r²SCAN+D3(BJ)-ATM run on rhombohedral Cs3Li3Sb2 (space group R-3m) finished: enthalpy of formation = -0.63 eV per atom
HSE06 run on A15 Ti3Ir finished: enthalpy of formation = -0.61 eV per atom